{"formula": "insertion reaction MoBr4 + SiH2 → Mo(SiH2Br)Br3 in the gas phase", "xc": "ωB97X-D3(BJ)", "d(Mo-Br) for the reacting bond of reactant 1 [angstrom]": 2.36, "Mayer bond order of the reacting Mo-Br bond in the first reactant": 1.17, "Hirshfeld charge of Mo in the first reactant [e]": 0.49}